PtNiSi2 (P4mm); AM05; computed energy band gap 0.00 eV
BaSrCoNiO6 (F-43m); PBEsol; lowest optical phonon frequency at Γ (imaginary shown as negative) -72.09 cm-1
Zr8Co2FeNi (P422); EAM (force field) (remark: doubtful: it relaxed to a cell whose proportions differ from the given one's by over 8%); lowest optical phonon frequency at Γ (imaginary shown as negative) 97.37 cm-1
CdSn2Se2Te (P3m1), +3% biaxial strain parallel to (0001), zero out-of-plane strain; PET-MAD-S 1.6 (machine-learned potential); ΔE vs. the undeformed cell 14.34 meV per atom; average in-plane stress (tensile positive) 2.554 GPa
Cd4Al (Immm); PET-OMAD-S (machine-learned potential); G_H 10.30 GPa; Hill Young's modulus E_H 29.12 GPa; VRH Poisson's ratio 0.413; longitudinal wave velocity of the polycrystalline aggregate 2.997 km s⁻¹; v_t (polycrystal) 1.151 km s⁻¹; Θ_D (elastic) 142.3 K
BeO (P63/m), at 6 GPa; r2SCAN; unit cell dimension a 6.323 Å; unit cell dimension c 2.725 Å; ρ_calc 2.641 g/cc; mean nearest-neighbour distance 1.559 Å; shortest O–neighbor distance in the first coordination shell 1.559 Å; longest O–X distance (X = first-shell neighbor) 1.724 Å [lab value: BeO (P63mc) at ambient pressure: density 3.01 g/cm³ (theoretical density)]
Tl2Ga2Se3Te (R3m), (0001) biaxial strain, ε = +1.6%; rVV10 (remark: without LO-TO splitting); highest Γ-point phonon frequency 252 cm-1
cubic perovskite BZO, uniaxial strain ∥ [001]: +1%; r2SCAN; low-frequency dielectric constant 59.7 [lab value: unstrained BaZrO3 (Pm-3m): static permittivity 43 (ceramic, at 1 MHz)]
calcium metaniobate (C2/m), +1% biaxial strain parallel to (001), zero out-of-plane strain; MACE-MPA-0 (machine-learned potential); ΔE vs. the undeformed cell 2.243 meV per atom; average in-plane stress (tensile positive) 2.460 GPa
KGeP (P3m1); GW (G0W0@HSE06); computed E_g (direct) 1.797 eV
Fe2CoGe (P4/mmm), (100) biaxial strain, ε = +1%; PBEsol+DMFT; computed energy band gap 0.00 eV
BaMg6Al2 (P4/mmm); OFR2; volume per atom 24.5 Å3/atom